compound & symmetry & functional & result \\
\hline
LuAlBr$_{4}$Cl$_{2}$ & C2, No. 5 & HSE06+D3 & mean Cl–neighbor distance (2 nearest neighbors) 2.468 angstrom; mean Br–neighbor distance (2 nearest neighbors) 2.627 angstrom \\
CsRbLi$_{2}$Br$_{2}$Cl$_{2}$ & Amm2, No. 38 & HSE06 & mean Cl–neighbor distance (2 nearest neighbors) 2.436 angstrom \\
K$_{3}$Br$_{2}$ClF$_{6}$ & C2/m, No. 12 & PBEsol & mean Cl–neighbor distance (2 nearest neighbors) 1.872 angstrom; mean Br–neighbor distance (2 nearest neighbors) 1.975 angstrom \\
CaTlSbBr2Cl4 & C2 & r2SCAN & mean Cl–neighbor distance (2 nearest neighbors) 2.702 angstrom; mean Br–neighbor distance (2 nearest neighbors) 2.867 angstrom \\
RbPbSbBr$_{2}$Cl$_{4}$ & C2, No. 5 & HSE06 & mean Cl–neighbor distance (2 nearest neighbors) 2.788 angstrom; mean Br–neighbor distance (2 nearest neighbors) 2.932 angstrom \\
RbCdYBr$_{5}$Cl & P1, No. 1 & HSE06 & mean Cl–neighbor distance (2 nearest neighbors) 2.668 angstrom \\